Simulation summary

Compound & Space group & System & Theory & Volume [Å3/atom] \\
\hline
Fe2CoNiB4 & Pm & Amm2 order & PET-OMat-S (machine-learned potential) & 8 \\